First-principles data

| crystal | case | theory | remark | net magnetic moment per dopant [μB] | spin magnetic moment at the Zr site [μB] | magnetic moment on the atoms neighboring Zr [μB] |
|---|---|---|---|---|---|---|
| bulk GaAs (F-43m) in which 3.12% of the gallium sites are occupied by zirconium (impurity density 6.9×10²⁰ cm⁻³) | neutral dopants in a periodic supercell, undoped r2SCAN lattice parameters, without SOC | r2SCAN | not checked against measurements | 1 | 0.51 | -0.04 |